First-principles data

Q: What does r²SCAN give for Ni2Pt6B (Fm-3m)?
A: The mean Ni Bader volume is 10.9 Å3, the mean Pt Bader volume is 16.7 Å3 and the mean B Bader volume is 4.4 Å3.

Q: What does r2SCAN+rVV10 give for Fr2ZrAg2Po4 (C222)?
A: The mean Fr Bader volume is 43.9 Å3, the mean Zr Bader volume is 18.0 Å3, the mean Ag Bader volume is 26.0 Å3 and the mean Po Bader volume is 48.6 Å3.

Task: estimate the r²SCAN result for PtGeTe (Pmn21).
Answer: mean Pt Bader volume 21.9 Å3, mean Ge Bader volume 17.0 Å3 and mean Te Bader volume 26.0 Å3

Task: estimate the r²SCAN result for Yb2P2O7 (C2/m).
Answer: mean Yb Bader volume 15.7 Å3, mean P Bader volume 2.8 Å3 and mean O Bader volume 15.7 Å3

Task: estimate the r2SCAN+rVV10 result for RbTlAu2Se2 (Amm2).
Answer: mean Rb Bader volume 26.4 Å3, mean Tl Bader volume 31.1 Å3, mean Au Bader volume 29.5 Å3 and mean Se Bader volume 31.0 Å3

Task: estimate the r²SCAN result for MnPd2Zn (Pmmm).
Answer: mean Mn Bader volume 11.1 Å3, mean Pd Bader volume 17.4 Å3 and mean Zn Bader volume 11.6 Å3

Q: What does r²SCAN give for Cu3Au8Al2 (Cmmm)?
A: The mean Cu Bader volume is 11.0 Å3, the mean Au Bader volume is 22.2 Å3 and the mean Al Bader volume is 5.6 Å3.

Task: estimate the r2SCAN+rVV10 result for AgCuZnSiTe4 (I-4).
Answer: mean Ag Bader volume 24.1 Å3, mean Cu Bader volume 16.8 Å3, mean Zn Bader volume 17.5 Å3, mean Si Bader volume 17.2 Å3 and mean Te Bader volume 36.6 Å3

Task: estimate the r2SCAN+rVV10 result for Ba6Bi2AsP (P21/c).
Answer: mean Ba Bader volume 34.2 Å3, mean Bi Bader volume 70.9 Å3, mean As Bader volume 47.8 Å3 and mean P Bader volume 44.2 Å3

Task: estimate the r²SCAN result for Rh8SnGe2 (Immm).
Answer: mean Rh Bader volume 15.5 Å3, mean Sn Bader volume 13.9 Å3 and mean Ge Bader volume 12.0 Å3

Q: What does r²SCAN give for Na2Ga2O2SeS (Pm)?
A: The mean Na Bader volume is 9.6 Å3, the mean Ga Bader volume is 11.2 Å3, the mean O Bader volume is 17.9 Å3, the mean Se Bader volume is 39.1 Å3 and the mean S Bader volume is 35.8 Å3.

Q: What does r²SCAN give for Pd2PtBi (Pmma)?
A: The mean Pd Bader volume is 16.4 Å3, the mean Pt Bader volume is 18.8 Å3 and the mean Bi Bader volume is 18.3 Å3.